First-principles data

r2SCAN-D4//ωB97X-D3(BJ) gives the gas-phase dissociative electron attachment e⁻ + Zr(NMe2)3(SMe) → Zr(NMe2)3⁻ + SMe (remark: not checked against measurements) a 0 K thermochemical threshold energy of 3.65 eV. CCSD(T)//ωB97X-D3(BJ) gives the gas-phase dissociative ionization e⁻ + BMe3(thf) → BMe3 + THF⁺ + 2 e⁻ (thf: tetrahydrofuran) (remark: not checked against measurements) a 0 K thermochemical threshold energy of 9.76 eV. B2GP-PLYP-D3(BJ)//ωB97X-D3(BJ) predicts that the gas-phase dissociative ionization e⁻ + ZrH(iPr)3 → ZrH(iPr)2⁺ (rearranged) + iPr + 2 e⁻ (remark: not checked against measurements) has a 0 K thermochemical threshold energy of 7.97 eV. PBE0-D3(BJ)//ωB97X-D3(BJ) gives the gas-phase dissociative electron attachment e⁻ + SbH2(OSiMe3) → SbH2⁻ + OSiMe3 (remark: not checked against measurements) a 0 K thermochemical threshold energy of 1.97 eV. r2SCAN-D4//ωB97X-D3(BJ) gives the gas-phase dissociative ionization e⁻ + MnCp(CO)2(NH3) → MnCp(CO)2⁺ + NH3 + 2 e⁻ (remark: not checked against measurements; a ground state's spin is unsure) a 0 K thermochemical threshold energy of 8.32 eV. B2GP-PLYP-D3(BJ)//ωB97X-D3(BJ) gives the gas-phase dissociative ionization e⁻ + Zr(OMe)4(NCMe) → Zr(OMe)4 + MeCN⁺ + 2 e⁻ (NCMe: acetonitrile) (remark: not checked against measurements) a 0 K thermochemical threshold energy of 12.36 eV. CCSD(T)//ωB97X-D3(BJ) predicts that the gas-phase dissociative ionization e⁻ + CrO2Et2 → Cr(O)Et2⁺ (rearranged) + O + 2 e⁻ (remark: not checked against measurements; some of this molecule's thresholds have a large triples correction) has a 0 K thermochemical threshold energy of 12.75 eV. CCSD(T)//ωB97X-D3(BJ) predicts that the gas-phase dissociative electron attachment e⁻ + RhCp(N2) → RhCp⁻ + N2 (remark: not checked against measurements; some of this molecule's thresholds have a large triples correction; a ground state's spin is unsure) has a 0 K thermochemical threshold energy of 0.10 eV. B2GP-PLYP-D3(BJ)//ωB97X-D3(BJ) predicts that the gas-phase dissociative ionization e⁻ + MnCp(CO)(SMe2) → MnCp(SMe2) + CO⁺ + 2 e⁻ (remark: not checked against measurements; spin-contaminated) has a 0 K thermochemical threshold energy of 15.26 eV. B2GP-PLYP-D3(BJ)//ωB97X-D3(BJ) predicts that the gas-phase ion-pair formation e⁻ + SiMe3(hfac) → SiMe3⁺ + hfac⁻ + e⁻ (hfac: hexafluoroacetylacetonato) (remark: not checked against measurements) has a 0 K thermochemical threshold energy of 6.75 eV. ωB97M-V//ωB97X-D3(BJ) predicts that the gas-phase dissociative electron attachment e⁻ + In(NH2)(NHtBu)2 → In(NH2)(NHtBu) + NHtBu⁻ (remark: not checked against measurements) has a 0 K thermochemical threshold energy of 2.13 eV. CCSD(T)//ωB97X-D3(BJ) gives the gas-phase dissociative electron attachment e⁻ + SiCl2(NMe2)2 → SiCl(NMe2)2⁻ + Cl (remark: not checked against measurements) a 0 K thermochemical threshold energy of 3.27 eV. B2GP-PLYP-D3(BJ)//ωB97X-D3(BJ) gives the gas-phase ion-pair formation e⁻ + ScCp2(SH) → ScCp2⁺ + SH⁻ + e⁻ (remark: not checked against measurements) a 0 K thermochemical threshold energy of 6.87 eV. ωB97M-V//ωB97X-D3(BJ) predicts that the gas-phase dissociative ionization e⁻ + SiF3(iPr-amd) → SiF2(iPr-amd) + F⁺ + 2 e⁻ (iPr-amd: N,N'-diisopropylacetamidinato) (remark: not checked against measurements) has a 0 K thermochemical threshold energy of 24.40 eV. B2GP-PLYP-D3(BJ)//ωB97X-D3(BJ) gives the gas-phase dissociative ionization e⁻ + Pd(MeCp)(allyl) → Pd(allyl) + MeCp⁺ + 2 e⁻ (remark: not checked against measurements; a ground state's spin is unsure) a 0 K thermochemical threshold energy of 11.30 eV. ωB97M-V//ωB97X-D3(BJ) predicts that the gas-phase dissociative electron attachment e⁻ + LaCp2(SH) → LaCp(SH)⁻ + Cp (remark: not checked against measurements) has a 0 K thermochemical threshold energy of 3.77 eV. ωB97M-V//ωB97X-D3(BJ) gives the gas-phase dissociative electron attachment e⁻ + Pt(OH)(acac) → Pt(acac)⁻ + OH (acac: acetylacetonato) (remark: not checked against measurements) a 0 K thermochemical threshold energy of 2.46 eV. CCSD(T)//ωB97X-D3(BJ) predicts that the gas-phase ion-pair formation e⁻ + Al(NEtMe)2 → Al(NEtMe)⁺ + NEtMe⁻ + e⁻ (remark: not checked against measurements) has a 0 K thermochemical threshold energy of 9.22 eV. ωB97M-V//ωB97X-D3(BJ) predicts that the gas-phase dissociative ionization e⁻ + Sn(dmae)2 → Sn(dmae)⁺ + dmae + 2 e⁻ (dmae: 2-dimethylaminoethoxo) (remark: not checked against measurements) has a 0 K thermochemical threshold energy of 9.47 eV. ωB97M-V//ωB97X-D3(BJ) gives the gas-phase dissociative electron attachment e⁻ + MgCpCl → MgCl + Cp⁻ (remark: not checked against measurements) a 0 K thermochemical threshold energy of 1.85 eV. r2SCAN-D4//ωB97X-D3(BJ) predicts that the gas-phase dissociative ionization e⁻ + VEt4 → VEt3⁺ (rearranged) + C2H5 + 2 e⁻ (remark: not checked against measurements) has a 0 K thermochemical threshold energy of 8.02 eV. ωB97M-V//ωB97X-D3(BJ) predicts that the production of NiPr2⁻ plus YCl2 by dissociative attachment of a free electron to vapor-phase YCl2(NiPr2) (remark: not checked against measurements) has a 0 K thermochemical threshold energy of 3.23 eV. r2SCAN-D4//ωB97X-D3(BJ) predicts that the gas-phase ion-pair formation e⁻ + SeH(NMe2) → SeH⁻ + NMe2⁺ (rearranged) + e⁻ (remark: not checked against measurements) has a 0 K thermochemical threshold energy of 5.69 eV. r2SCAN-D4//ωB97X-D3(BJ) gives the gas-phase dissociative ionization e⁻ + Pt(CO)3(CNMe) → Pt(CO)3 + CNMe⁺ + 2 e⁻ (CNMe: methyl isocyanide) (remark: not checked against measurements) a 0 K thermochemical threshold energy of 12.07 eV. ωB97M-V//ωB97X-D3(BJ) predicts that the gas-phase ion-pair formation e⁻ + TiCl3(hmds) → TiCl2(hmds)⁺ (rearranged) + Cl⁻ + e⁻ (hmds: bis(trimethylsilyl)amido) (remark: not checked against measurements) has a 0 K thermochemical threshold energy of 6.93 eV. r2SCAN-D4//ωB97X-D3(BJ) gives the EI channel yielding rearranged [N(Si(CH3)3)2]⁺ and neutral ZrCl3 from gas-phase ZrCl3(N(Si(CH3)3)2), with 2 electrons outgoing (hmds: bis(trimethylsilyl)amido) (remark: not checked against measurements) a 0 K thermochemical threshold energy of 10.21 eV. B2GP-PLYP-D3(BJ)//ωB97X-D3(BJ) predicts that the gas-phase dissociative ionization e⁻ + Fe(chd)(CO)3 → Fe(chd)(CO)2⁺ + CO + 2 e⁻ (chd: 1,3-cyclohexadiene) (remark: not checked against measurements; the double hybrid and the other functionals disagree) has a 0 K thermochemical threshold energy of 9.62 eV. ωB97M-V//ωB97X-D3(BJ) gives the gas-phase dissociative electron attachment e⁻ + Hf(OMe)4(PMe3) → Hf(OMe)3(PMe3)⁻ (as loosely held pieces) + OCH3 (remark: not checked against measurements) a 0 K thermochemical threshold energy of 4.93 eV. B2GP-PLYP-D3(BJ)//ωB97X-D3(BJ) gives the gas-phase dissociative electron attachment e⁻ + Cu(nacnac)(N2) → Cu(N2)⁻ + nacnac (nacnac: N,N'-dimethyl-2,4-pentanediiminato) (remark: not checked against measurements; spin-contaminated) a 0 K thermochemical threshold energy of 3.40 eV. CCSD(T)//ωB97X-D3(BJ) gives the gas-phase dissociative electron attachment e⁻ + Ge(allyl)Cl3 → Ge(allyl)Cl2⁻ + Cl (remark: not checked against measurements) a 0 K thermochemical threshold energy of 0.94 eV. ωB97M-V//ωB97X-D3(BJ) predicts that the ion-pair process e⁻ + Cr(C6H6)(CO)3 → [Cr(C6H6)(CO)2]⁻ + [CO]⁺ + e⁻ (gas phase) (remark: not checked against measurements; the double hybrid and the other functionals disagree) has a 0 K thermochemical threshold energy of 15.20 eV. CCSD(T)//ωB97X-D3(BJ) predicts that the gas-phase dissociative ionization e⁻ + Ge(OH)(Me-amd) → Ge(OH)⁺ + Me-amd + 2 e⁻ (Me-amd: N,N'-dimethylacetamidinato) (remark: not checked against measurements) has a 0 K thermochemical threshold energy of 10.59 eV.